We ran PBE on RhAsSe3 (space group No. 12) (remark: doubtful: it includes the strain energy of another functional's geometry) and found that its ΔHf is -0.27 eV/atom.